Computed values

## InPd₆Sb (space group No. 123)
N12 results
density of states within about 0.2 eV of the Fermi energy: 0.292 states/eV per atom

## InNiLa (space group No. 189)
r2SCAN results
a-axis lattice constant: 7.530 angstrom
length of lattice vector c: 4.092 angstrom
volumetric mass density: 7.745 g/cm^3
avg. NN distance r_NN: 2.880 angstrom
experimental value: a = 7.613, c = 4.035 Å (Fe2P type)

## PdIn5 (space group P4/mmm), -1.5% uniaxial strain along [110]
PET-OMat-S (machine-learned potential) results
volume: 26.7 Å3/atom

## SnZnCl₆ (space group No. 148)
PET-MAD-S 1.6 (machine-learned potential) results
stiffness matrix element C44: 22.23 GPa
Hill-averaged Poisson ratio: 0.252
longitudinal sound speed in the polycrystalline material: 4.178 km/s
transverse acoustic velocity v_T in polycrystalline form: 2.406 km/s
Debye characteristic temperature from elastic data: 280.2 K

## AgW₂Ta (space group No. 225)
PET-MAD-S 1.6 (machine-learned potential) results
volume: 16.7 Å3/atom

## In₈CuAuNi₂ (space group No. 89)
PET-OMat-S (machine-learned potential) results
arithmetic mean of the Voigt and Reuss shear moduli: 13.79 GPa
aggregate Young's modulus Y (VRH): 38.76 GPa
stiffness matrix element C11: 96.24 GPa
stiffness matrix element C12: 50.23 GPa
stiffness matrix element C13: 55.95 GPa
stiffness matrix element C33: 97.98 GPa

## perovskite KNiF3 (space group Pm-3m), +0.75% biaxial strain in the (001) plane
r2SCAN results
volumetric mass density: 3.991 g/cm^3
avg. NN distance r_NN: 2.166 angstrom
distance from potassium to the closest atom in its first coordination shell: 2.829 angstrom
first-shell K bond distance (max.): 2.845 angstrom
out-of-plane strain normal to (001): -0.411 %
experimental value: unstrained KNiF3 (perovskite, Pm-3m): density = 3.99 g/cm³

## BaZnSb2 (space group P4/nmm)
MS-B86bl results
density of states within about 0.2 eV of the Fermi energy: 0.166 states/eV per atom

## Pd₃Rh (space group No. 12)
PET-OMat-S (machine-learned potential) results
energy difference ΔE with respect to the Pmmn phase: -39.50 meV per atom

## Ni₁₅CoFe₄ (space group No. 123)
PBEsol results
density of states within about 0.4 eV of the Fermi energy: 0.991 states/eV per atom
spin polarisation near the Fermi level: -64.05 %
arithmetic mean of the Voigt and Reuss shear moduli: 109.8 GPa
aggregate Young's modulus Y (VRH): 283.7 GPa
stiffness matrix element C11: 319.5 GPa
stiffness matrix element C12: 184.7 GPa

## Zn₂Cd₅Se₇ (space group No. 160)
AM05 results
remark: doubtful: it includes the strain energy of another functional's geometry
E_form: -0.56 eV atom⁻¹

## CdBH₅ (space group No. 15)
HSE06 results
distance from cadmium to the closest atom in its first coordination shell: 1.836 angstrom
first-shell Cd bond distance (max.): 1.836 angstrom

## PtN2O2 (space group R-3m), +2.4% uniaxial strain along [1-100], other dimensions held
r2SCAN+D3(BJ) results
avg. NN distance r_NN: 1.669 angstrom
distance from platinum to the closest atom in its first coordination shell: 2.043 angstrom
first-shell Pt bond distance (max.): 2.056 angstrom

## LiAuBaGe₂ (space group No. 119)
r2SCAN results
volume: 22.3 Å3/atom

## Ca2PdAu3In2 (space group P3m1)
PBEsol+SOC results
calculated E_g: 0.00 eV

## Cd₃SeTe₂ (space group No. 15)
r2SCAN results
average distance from the Cd site to its 6 nearest neighbors: 2.999 angstrom

## C₂₂H₁₂S₄ (space group No. 2)
DD-RSH-CAM results
calculated min. direct gap: 3.175 eV

## ZrHfSi₂C₄ (space group No. 156)
HSE06 results
calculated min. direct gap: 1.504 eV
50th-percentile optical transition energy: 4.782 eV

## Pb₂NbTiAs₂ (space group No. 99)
HSE06 results
calculated E_g: 0.00 eV

## Zn₂CuBa (space group No. 63)
LDA results
remark: doubtful: it includes the strain energy of another functional's geometry
E_form: -0.06 eV atom⁻¹

## BeHg₂Te₃ (space group No. 164)
WC results
density of states within about 0.2 eV of the Fermi energy: 0.526 states/eV per atom

## Fe₂P₂O₇ (space group No. 12)
PBEsol results
largest local magnetic moment (spin contribution): 3.602 Bohr magnetons

## SrCaO4 (space group C2/m)
r2SCAN results
E_form: -2.14 eV atom⁻¹

## WRh (space group Pmma)
PET-OMAD-S (machine-learned potential) results
volume: 14.4 Å3/atom

## MnP-type PdSn
PET-OMat-S (machine-learned potential) results
arithmetic mean of the Voigt and Reuss shear moduli: 30.69 GPa
aggregate Young's modulus Y (VRH): 82.93 GPa
Hill-averaged Poisson ratio: 0.351
longitudinal sound speed in the polycrystalline material: 3.776 km/s
transverse acoustic velocity v_T in polycrystalline form: 1.808 km/s
Debye characteristic temperature from elastic data: 223.3 K

## W₂Ta₃V₂C₇ (space group No. 160)
PBEsol results
volume: 10.2 Å3/atom

## Ti₂Si₂O₇ (space group No. 12)
vdW-DF results
density of states within about 0.4 eV of the Fermi energy: 0.415 states/eV per atom
spin polarisation near the Fermi level: 80.27 %
largest local magnetic moment (spin contribution): 0.891 Bohr magnetons

## Ni₃Co₃PdMn (space group No. 38)
PET-OMat-S (machine-learned potential) results
E_form: 0.02 eV atom⁻¹

## TiZrSe₂Te₂ (space group No. 156), P = 3 GPa
r2SCAN+D3(BJ) results
change in cell volume: -7.779 %

## Ca2Ga2O5 (space group Ima2), +2.4% uniaxial strain along [010]
r2SCAN results
strong-absorption onset (α = 10 μm⁻¹): 4.860 eV
spectral reflectance at 589 nm: 10.19 %
refractive index at a wavelength of 589 nm: 1.938
extinction coefficient at 589 nm: 0.000
refractive index at a wavelength of 193 nm: 2.351
extinction coefficient at 193 nm: 0.435

## PbZnTe2 (space group R-3m)
SevenNet-0 (machine-learned potential) results
remark: without LO-TO splitting
highest-frequency Γ mode without LO–TO splitting: 110 1/cm

## Lu₄SiSe₃ (space group No. 139)
PET-OMat-S (machine-learned potential) results
stiffness matrix element C44: 26.47 GPa
Hill-averaged Poisson ratio: 0.261
longitudinal sound speed in the polycrystalline material: 3.925 km/s
transverse acoustic velocity v_T in polycrystalline form: 2.233 km/s
Debye characteristic temperature from elastic data: 260.9 K